Simulation summary

At the GGA-PBE level, TaVS5 (I4mm) shows a mean density of states in a window of roughly ±0.2 eV centred on E_F of 0.606 states/eV per atom.

At the PET-OMat-S (machine-learned potential) level, Pd2CuSn (P-6m2) (remark: without LO-TO splitting) shows a highest phonon wavenumber at q = 0 (without LO–TO splitting) of 206 cm^-1.

According to MACE-MPA-0 (machine-learned potential), NaGe5 (P-421m) (+1% uniaxial strain along [110]) has an energy relative to the unstrained structure of 0.582 meV per atom and a σ (uniaxial, tension positive) of 0.854 GPa.

At the r2SCAN+rVV10 level, PdMoSe4 (P2/m) (on the lattice of PtMoSe4) shows a mean density of states in a window of roughly ±0.2 eV centred on E_F of 0.603 states/eV per atom.